monoclinic HfO₂ in P2₁/c, no. 14, W_Hf–Ca_Hf complex, charge -2, spin 1, about C1 symmetry, nucleus: O with 2 Hf at 2.04 to 2.09 Å and 1 W at 2.07 Å, 2.07 Å from the atom with the most spin
functional: HSE06 hybrid DFT
¹⁷O Fermi contact term: 2.59 MHz
¹⁷O anisotropic hfi parameter (A∥ − a)/2: -2.62 MHz
¹⁷O quadrupole coupling constant: -2.91 MHz
asymmetry of the EFG tensor: 0.45
spin density integrated over the atom's Voronoi cell: 0.078 electrons
Ns↑ − Ns↓ in the atom's PAW sphere: -0.001 electrons

monoclinic ZrO₂ in P2₁/c, no. 14, La_Zr–F_O complex, charge +1, spin 1/2, on the O site with 3 Zr at a mean 2.09 Å, about C1 symmetry, nucleus: O with 2 Zr at 2.06 to 2.12 Å, 1 O at 2.10 Å and 1 La at 2.36 Å, with the most spin
functional: r2SCAN on HSE06 geometries
remark: a lower, rearranged state exists; in a test radical the isotropic part was over 25% off the all-electron value
¹⁷O Fermi contact term: -78.7 MHz
¹⁷O anisotropic hfi parameter (A∥ − a)/2: -75.9 MHz

tetragonal SrTiO₃, Rh_Ti center, charge +1, spin 1, about C1 symmetry, nucleus: O with 1 Rh at 1.86 Å, 1 Ti at 2.14 Å and 2 Sr at 2.68 to 2.75 Å, 1.86 Å from the atom with the most spin
functional: HSE06 hybrid DFT
remark: some of the distortion may be the host's own
¹⁷O Fermi contact term: -11.6 MHz
¹⁷O anisotropic hfi parameter (A∥ − a)/2: 12.9 MHz
¹⁷O quadrupole coupling constant: -3.82 MHz
asymmetry of the EFG tensor: 0.02
spin density integrated over the atom's Voronoi cell: 0.308 electrons
Ns↑ − Ns↓ in the atom's PAW sphere: 0.005 electrons

periclase (MgO), S_O center, charge +3, spin 1/2, about C1 symmetry, nucleus: O with 6 Mg at 2.07 to 2.14 Å, 5.51 Å from the atom with the most spin
functional: DD-PBE0 on HSE06 geometries
remark: this charge is never the stable one
¹⁷O Fermi contact term: -2.16 MHz
¹⁷O anisotropic hfi parameter (A∥ − a)/2: -3.64 MHz
¹⁷O quadrupole coupling constant: -0.63 MHz
spin density integrated over the atom's Voronoi cell: 0.020 electrons

monoclinic Ga₂O₃, Li_Ga–Be_Ga complex, charge 0, spin 1/2, on the Ga site with 4 O at a mean 1.84 Å and the Ga site with 4 O at a mean 1.84 Å, about C1 symmetry, nucleus: O with 2 Ga at 1.87 to 1.96 Å and 1 Li at 1.93 Å, with the most spin
functional: PBEsol on HSE06 geometries
¹⁷O Fermi contact term: -46.5 MHz
¹⁷O anisotropic hfi parameter (A∥ − a)/2: -81.5 MHz
¹⁷O quadrupole coupling constant: -5.86 MHz
spin density integrated over the atom's Voronoi cell: 0.527 electrons

α-Al₂O₃ in R3̄c, no. 167, Hf_Al–Hf_Al complex, charge 0, spin 1, about Ci symmetry, nucleus: O with 3 Al at 1.83 to 1.98 Å and 1 Hf at 2.08 Å, 2.08 Å from the atom with the most spin, mean of 2 alike
functional: HSE06 hybrid DFT
remark: the ground state is unsure
¹⁷O Fermi contact term: -3.48 MHz
¹⁷O anisotropic hfi parameter (A∥ − a)/2: -1.06 MHz
spin density integrated over the atom's Voronoi cell: 0.039 electrons
Ns↑ − Ns↓ in the atom's PAW sphere: 0.001 electrons
PAW-sphere p spin population of the atom: 0.011 electrons

A-La₂O₃, V_O–Zr_La complex, charge -2, spin 3/2, on the O site with 4 La at a mean 2.39 Å, about C3v symmetry, nucleus: O with 4 La at 2.34 to 2.49 Å, 5.9 Å from the atom with the most spin
functional: PBEsol on HSE06 geometries
¹⁷O Fermi contact term: -1.82 MHz
¹⁷O anisotropic hfi parameter (A∥ − a)/2: -0.15 MHz
¹⁷O quadrupole coupling constant: -0.74 MHz
spin density integrated over the atom's Voronoi cell: 0.006 electrons

α-quartz GeO₂, Hᵢ–Hᵢ complex, charge +1, spin 1/2, about C1 symmetry, nucleus: O with 2 Ge at 1.75 to 1.79 Å, 1.79 Å from the atom with the most spin
functional: HSE06 hybrid DFT
remark: this charge is never the stable one
¹⁷O Fermi contact term: -61.2 MHz
¹⁷O anisotropic hfi parameter (A∥ − a)/2: -33.2 MHz
¹⁷O quadrupole coupling constant: 6.41 MHz
asymmetry of the EFG tensor: 0.84
spin density integrated over the atom's Voronoi cell: 0.187 electrons
Ns↑ − Ns↓ in the atom's PAW sphere: 0.008 electrons

HfSiO4 in I41/amd, Ti on Hf's site next to a vacancy of Si, charge -3, spin 1/2, about Cs symmetry, nucleus: O with 2 Hf at 2.05 to 2.12 Å and 1 O at 2.21 Å, with the most spin
functional: HSE06 hybrid DFT
¹⁷O Fermi contact term: -65.1 MHz
¹⁷O anisotropic hfi parameter (A∥ − a)/2: -131 MHz
¹⁷O quadrupole coupling constant: -14.7 MHz
asymmetry of the EFG tensor: 0.27
spin density integrated over the atom's Voronoi cell: 0.868 electrons
Ns↑ − Ns↓ in the atom's PAW sphere: 0.015 electrons

C-type Y₂O₃, Hf_Y–Ca_Y complex, charge +1, spin 1/2, on the Y site with 6 O at a mean 2.28 Å and the Y site with 6 O at a mean 2.28 Å, about C1 symmetry, nucleus: O with 4 Y at 2.22 to 2.37 Å, 2.99 Å from the atom with the most spin
functional: PBEsol on HSE06 geometries
¹⁷O Fermi contact term: -4.89 MHz
¹⁷O anisotropic hfi parameter (A∥ − a)/2: -11.1 MHz
¹⁷O quadrupole coupling constant: 1.20 MHz
spin density integrated over the atom's Voronoi cell: 0.073 electrons

alpha-quartz SiO2 in P3221, N on O's site next to interstitial Li, charge -1, spin 1/2, about C1 symmetry, nucleus: O with 2 Si at 1.60 to 1.66 Å, 1.66 Å from the atom with the most spin
functional: DD-PBE0 on HSE06 geometries
remark: this charge is never the stable one
¹⁷O Fermi contact term: -71.1 MHz
¹⁷O anisotropic hfi parameter (A∥ − a)/2: -3.36 MHz
¹⁷O quadrupole coupling constant: -5.94 MHz
spin density integrated over the atom's Voronoi cell: 0.034 electrons

HfZrO₄ in Pc, no. 7, Ga_Hf–Al_Zr complex, polar orthorhombic phase, Hf and Zr in alternate (001) planes, charge -1, spin 1/2, about C1 symmetry, nucleus: O with 1 Al at 1.98 Å, 1 Zr at 2.02 Å and 1 Hf at 2.10 Å, 2.52 Å from the atom with the most spin
functional: PBEsol on HSE06 geometries
remark: this charge is never the stable one
¹⁷O Fermi contact term: -9.94 MHz
¹⁷O anisotropic hfi parameter (A∥ − a)/2: -16.9 MHz
¹⁷O quadrupole coupling constant: -1.37 MHz
spin density integrated over the atom's Voronoi cell: 0.107 electrons

wurtzite ZnO, Sn_Zn–Ag_Zn complex, charge +2, spin 1/2, about C1 symmetry, nucleus: O with 3 Zn at 1.95 to 2.00 Å and 1 Ag at 2.03 Å, 2.03 Å from the atom with the most spin
functional: DD-PBE0 on HSE06 geometries
¹⁷O Fermi contact term: -25.4 MHz
¹⁷O anisotropic hfi parameter (A∥ − a)/2: -31.6 MHz
¹⁷O quadrupole coupling constant: -3.26 MHz
spin density integrated over the atom's Voronoi cell: 0.189 electrons

rutile (TiO₂), Ir_Ti center, charge 0, spin 1/2, about C2h symmetry, nucleus: O with 3 Ti at 1.94 to 1.99 Å, 4.08 Å from the atom with the most spin, mean of 4 alike
functional: PBEsol on HSE06 geometries
¹⁷O Fermi contact term: -0.48 MHz
¹⁷O anisotropic hfi parameter (A∥ − a)/2: -0.81 MHz
¹⁷O quadrupole coupling constant: 1.00 MHz
spin density integrated over the atom's Voronoi cell: 0.005 electrons

tetragonal rutile SnO₂, C_O center, charge +3, spin 1/2, about C1 symmetry, nucleus: O with 1 C at 1.37 Å and 2 Sn at 2.12 to 2.17 Å, 1.37 Å from the atom with the most spin
functional: HSE06 hybrid DFT
remark: this charge is never the stable one; a lower, rearranged state exists
¹⁷O Fermi contact term: -20.1 MHz
¹⁷O anisotropic hfi parameter (A∥ − a)/2: -28.1 MHz
¹⁷O quadrupole coupling constant: -6.94 MHz
asymmetry of the EFG tensor: 0.59
spin density integrated over the atom's Voronoi cell: 0.153 electrons
Ns↑ − Ns↓ in the atom's PAW sphere: 0.003 electrons